Computed values

We ran DD-PBE0 on HSE06 geometries on a tin-for-hafnium substitution next to an oxygen self-interstitial in monoclinic HfO2 (charge -1, spin 1/2, about C1 symmetry, nucleus: Hf with 8 O at 2.05 to 2.33 Å, 2.18 Å from the atom with the most spin) (remark: this charge is never the stable one; the isotropic part lacks core polarization) and found that its A_iso(¹⁷⁷Hf) is -20.5 MHz and its dipolar ¹⁷⁷Hf hyperfine coupling constant T (A∥ = a_iso + 2T) is -0.65 MHz.
We ran r2SCAN on HSE06 geometries on a tungsten-for-hafnium substitution next to an oxygen vacancy in ordered Hf0.5Zr0.5O2 in Pc, monoclinic (polar orthorhombic phase, Hf and Zr in alternate (001) planes, charge -1, spin 1/2, on the O site with 1 Hf and 2 Zr at a mean 2.11 Å, about C1 symmetry, nucleus: Hf with 7 O at 2.04 to 2.25 Å, 3.43 Å from the atom with the most spin) (remark: hardly checked against measurements for such a metal; this charge is never the stable one; the ground state is unsure; the isotropic part lacks core polarization) and found that its A_iso(¹⁷⁷Hf) is 17.2 MHz and its dipolar ¹⁷⁷Hf hyperfine coupling constant T (A∥ = a_iso + 2T) is 0.40 MHz.
We ran DD-PBE0 on HSE06 geometries on a lanthanum-for-hafnium substitution next to an oxygen vacancy in zircon-type HfSiO4 (charge -2, spin 1/2, about Cs symmetry, nucleus: Hf with 7 O at 2.10 to 2.28 Å, with the most spin) (remark: hardly checked against measurements for such a metal; the orbital term is left out, and may be large; the isotropic part lacks core polarization) and found that its A_iso(¹⁷⁷Hf) is 168 MHz and its dipolar ¹⁷⁷Hf hyperfine coupling constant T (A∥ = a_iso + 2T) is 14.0 MHz.
When a hafnium-for-germanium substitution next to a silicon-for-germanium substitution in alpha-quartz GeO2 in P3121, trigonal (charge +1, spin 1/2, about C1 symmetry, nucleus: Hf with 4 O at 1.90 to 2.10 Å, part of the defect, 2.1 Å from the atom with the most spin) is calculated with r2SCAN on HSE06 geometries (remark: HSE06, which gave the structure, may spread the hole too far; the isotropic part lacks core polarization), the A_iso(¹⁷⁷Hf) is -22.9 MHz and the dipolar ¹⁷⁷Hf hyperfine coupling constant T (A∥ = a_iso + 2T) is 0.66 MHz.
When Hf on Al's site next to a vacancy of N in wurtzite AlN in P63mc (charge 0, spin 1, about Cs symmetry, nucleus: Hf with 4 N at 2.07 to 2.90 Å, part of the defect and with the most spin) is calculated with DD-PBE0 on HSE06 geometries (remark: hardly checked against measurements for such a metal; the orbital term is left out, and may be large; the isotropic part lacks core polarization), the A_iso(¹⁷⁷Hf) is 20.8 MHz and the dipolar ¹⁷⁷Hf hyperfine coupling constant T (A∥ = a_iso + 2T) is 7.46 MHz.